DFT results

hybrid DFT (HSE06) run on Zr2WMoC4 (zirconium tungsten molybdenum carbide) in #10, neutral W(Mo), 32-site supercell finished: electronic DOS in a window of about ±0.4 eV centered on the Fermi energy = 0.237 states/eV per atom
vdW-DF-C09 run on PtPd6Ag intermetallic in #225, Cd(Pd), 1/24 substitution finished: electronic DOS in a window of about ±0.4 eV centered on the Fermi energy = 1.277 states/eV per atom
HSEsol+SOC run on Ta5C2N3 in #8 finished: electronic DOS in a window of about ±0.4 eV centered on the Fermi energy = 0.383 states/eV per atom
HSEsol run on CaRuPd2Ga4 intermetallic in #166, Sr(Ca), 1/4 substitution finished: electronic DOS in a window of about ±0.4 eV centered on the Fermi energy = 0.292 states/eV per atom
rVV10 run on aluminum in #139 (remark: doubtful) finished: electronic DOS in a window of about ±0.4 eV centered on the Fermi energy = 0.381 states/eV per atom
AM05+U run on Fe3O4 in I41/amd finished: electronic DOS in a window of about ±0.4 eV centered on the Fermi energy = 0.309 states/eV per atom, near-EF spin polarization = -100 %, largest atomic spin magnetic moment = 4.294 Bohr magnetons [experiment: Fe3O4 (Fd-3m): ordered moment = 3.82 μB (single crystal, for Fe, 298 K, A (tetrahedral) site, 1.2% Ti, room temperature uncertain)]
hybrid DFT (HSE06) run on In3CuAu2Y2Ca in #8, Pd(Au), 1/6 substitution finished: electronic DOS in a window of about ±0.4 eV centered on the Fermi energy = 0.413 states/eV per atom
optB88-vdW run on Pd3AgSe6 (palladium silver selenide) in #146 (remark: doubtful) finished: electronic DOS in a window of about ±0.4 eV centered on the Fermi energy = 0.475 states/eV per atom